We ran r²SCAN on a (11-21) slab of GaPdU (P-62m, no. 189) (terminated by 2 Pd, with 2 U beneath) and found that its WF is 3.38 eV.